tetragonal BaO2 (I4/mmm), -1.5% biaxial strain in the (110) plane
functional: TASK
theoretical smallest direct gap: 3.764 eV

InAuS2 (R-3m)
functional: HSE06
theoretical smallest direct gap: 2.139 eV

wurtzite boron phosphide
functional: GFN1-xTB (tight binding)
energy relative to the zinc blende structure: 18.62 meV/atom

MnCuYGe2 (I-4m2)
functional: HSE06
volume: 18.0 Å³/atom